[rSCAN] TiSn₃S₈ (space group R3̄m, #166), point defect Te_S (next to 2 Sn and 1 Ti), 1 in 16 (remark: doubtful: it includes the strain energy of another functional's geometry): substitutional energy = 0.83 eV